{"compound": "Hg2Cd3TeSe4", "space_group": "Imm2", "method": "r2SCAN+rVV10", "E_form [eV per atom]": -0.48}
{"compound": "Mg4Ni", "space_group": "I4/m", "method": "revTPSS", "E_form [eV per atom]": -0.02}